Simulation summary

## laurionite-type Sr(OH)I, electrons as charge carriers
r²SCAN with spin–orbit coupling results
maximum power factor divided by relaxation time at 300 K: 3.1 ×10¹⁰ W/(m K² s)
maximum power factor divided by relaxation time at 600 K: 15 ×10¹⁰ W/(m K² s)
maximum power factor divided by relaxation time at 900 K: 30 ×10¹⁰ W/(m K² s)